Q: What does r²SCAN give for As on Si's site in diamond cubic Si (Fd-3m) (charge +1)?
A: The distance from As to Si (the 4 nearest Si) is 2.42 Å and the stretching force constant between As and Si (the 4 nearest Si) is 6.1 eV/Å².